First-principles data

* GaPbF5 in I4/m: hybrid DFT (HSE06) calculated band gap 6.4 eV